r2SCAN gives monoclinic NbBr$_{2}$F [C2/m] a lowest of the three principal plasma energies of 0.08 eV, a solar absorptance α$_{s}$ (flat surface) of 73 %, a Q$_{LSP}$ (−ε′/ε″) at 633 nm of 0.00, a reflectivity at 633 nm of 6 % and a visible light transmittance of a film 10 nm thick of 94 %.
r2SCAN predicts that tetragonal PdAu$_{2}$ [I4$_{1}$/amd] has a volume per atom of 16.6 A^3/atom.
r2SCAN predicts that trigonal LiCrS$_{2}$ [P-3m1] has an electron effective mass for density of states calculations of 3.24 mₑ, an electron effective mass in the lightest direction of 1.04 mₑ, a maximum directional electron effective mass of 3.85 mₑ, a splitting between the lowest and next conduction bands at the conduction band minimum of 0.09 eV, a m*$_{DOS}$,h of 4.02 mₑ and a m$_{h}$* along the lightest direction of 1.09 mₑ.
HSE06 predicts that Cu3TaTeSe3 [R3m] has a theoretical minimum direct band gap of 2.78 eV.
r²SCAN+rVV10 gives orthorhombic ZnBe$_{2}$Br$_{6}$ [Pmm2] a volume per atom of 25.3 A^3/atom.
r2SCAN gives hexagonal Na$_{2}$Sb [P-62m] a theoretical density of 3.46 g/cc, an E$_{hull}$ (compound itself excluded from the hull) of 28 meV/atom, a cohesion energy of 2.07 eV atom⁻¹ and an electronic DOS g(E$_{F}$) of 0.28 per eV per atom.
isotropic Eliashberg theory in PBEsol predicts that tetragonal NaAgPb$_{5}$ [P4/mmm] has a superconducting critical temperature T$_{c}$ from the isotropic Eliashberg equations of 0.7 K.
As measured, HfN (Fm-3m) has a superconducting temperature of 6.2 K. isotropic Eliashberg theory in r²SCAN predicts that rocksalt hafnium(III) nitride has an isotropic Eliashberg T$_{c}$ (r2SCAN) of 13.1 K.